Calculated properties

[vdW-DF2] WZrSb2Cl2 (space group P-6m2), neutral point defect W_Sb, 24-atom supercell, referenced to the pure elements (remark: doubtful: it includes the strain energy of another functional's geometry): formation energy = 0.26 eV
[PBE+D3] ordered Sb2Se0.5Te2.5 (space group P-1), neutral point defect V_Sb (next to 2 Se and 4 Te), 30-atom supercell, referenced to the pure elements (remark: doubtful: it includes the strain energy of another functional's geometry): formation energy = 1.40 eV
[PET-MAD-S 1.6 (machine-learned potential)] ordered Hf0.125Ti0.875Si (space group Pm), neutral point defect V_Si (site 1 of 8), 32-atom supercell, referenced to the pure elements: formation energy = 2.32 eV
[GGA-PBEsol] Cu2Al3 (space group Immm), neutral point defect V_Al (next to 7 Al and 5 Cu), 35-atom supercell, Al-rich conditions: formation energy = 0.58 eV
[MACE-MPA-0 (machine-learned potential)] Y3Sc2AlN6 (space group P3m1), neutral point defect V_N (site 5 of 6), 36-atom supercell, referenced to the pure elements: formation energy = 3.02 eV
[GGA-PBE] Hf3ZrN4 (space group Cm), neutral Hf vacancy (site 1 of 2), 40-atom cell, from the pure elements: formation energy = 3.48 eV
[GGA-PBEsol] fcc iridium, neutral point defect O_i, 27-atom supercell, referenced to the pure elements: formation energy = 3.16 eV
[MACE-MPA-0 (machine-learned potential)] ordered Si0.375Ge0.625 (space group P-42m), neutral point defect V_Si (site 1 of 2), (001) biaxial strain ε = -1%, 32-atom cell, Si-rich limit: formation energy = 1.93 eV
[r²SCAN+D4] lithium bromide (space group I4/mmm), neutral point defect H_i, (001) biaxial strain ε = +2%, 32-atom cell, Br-rich limit (remark: doubtful: it includes the strain energy of another functional's geometry): formation energy = 2.55 eV
[GGA-PBE] B20 cobalt monosilicide, neutral point defect B_i, 32-atom supercell, Co-rich conditions (remark: doubtful: it includes the strain energy of another functional's geometry): formation energy = 3.50 eV
[r²SCAN+D3(BJ)] GaAlO3 (space group R3c), neutral point defect Al_Ga, 40-atom supercell, referenced to the pure elements (remark: doubtful: it includes the strain energy of another functional's geometry): formation energy = -2.92 eV
[PET-OMat-S+D3(BJ) (machine-learned potential)] InGaO3 (space group R-3), neutral In-on-Ga antisite, 40-atom cell, from the pure elements: formation energy = 0.90 eV
[GGA-PBEsol] PbCdSeTe (space group R3m), neutral Te vacancy, 28-atom cell, from the pure elements (remark: doubtful: it includes the strain energy of another functional's geometry): formation energy = 2.02 eV
[PBE+D3(BJ)] niobium(IV) selenide (space group P6_3/mmc), neutral point defect V_Nb, 24-atom supercell, Nb-rich conditions: formation energy = 4.37 eV
[RPBE] rocksalt titanium(IV) carbide (space group Fm-3m), neutral point defect V_Ti, 32-atom supercell, Ti-rich conditions (remark: doubtful: it includes the strain energy of another functional's geometry): formation energy = 8.34 eV
[PW91] ordered Ga0.5Al0.5N (space group Pmc2_1), neutral point defect V_N (site 1 of 2), 32-atom supercell, referenced to the pure elements (remark: doubtful: it includes the strain energy of another functional's geometry): formation energy = 4.49 eV
[MACE-MPA-0 (machine-learned potential)] GeSi5 (space group P2/m), neutral Si vacancy (site 3 of 5), 24-atom cell, Si-rich (remark: doubtful: the cell, or its vacuum, may be too small for this result): formation energy = 2.86 eV
[LDA] PbSnS2 (space group P-1), neutral point defect V_Pb, 32-atom supercell, referenced to the pure elements (remark: doubtful: it includes the strain energy of another functional's geometry): formation energy = 1.56 eV
[GGA-PBE] MgZn5O6 (space group P3m1), neutral point defect Li_i, 36-atom supercell, referenced to the pure elements: formation energy = -0.04 eV
[PET-OMat-S+D3(BJ) (machine-learned potential)] Sc3Y2N5 (space group I4/mmm), neutral N vacancy (next to 6 Sc), 50-atom cell, from the pure elements: formation energy = 3.51 eV
[GGA-PBEsol] GaAl2Sb3 (space group Cm), neutral point defect V_Ga, 36-atom supercell, referenced to the pure elements (remark: doubtful): formation energy = 2.26 eV
[MACE-MPA-0 (machine-learned potential)] B1 calcium monotelluride, neutral point defect V_Ca, 32-atom supercell, Te-rich conditions: formation energy = 0.63 eV
[GGA-PBE] hexagonal hafnium diboride, neutral point defect H_i, 24-atom supercell, Hf-rich conditions (remark: doubtful: it includes the strain energy of another functional's geometry): formation energy = 1.77 eV
[GGA-PBEsol] zirconium disulphide (space group P2_1/c), neutral point defect Cu_i, 24-atom supercell, S-rich conditions: formation energy = 0.22 eV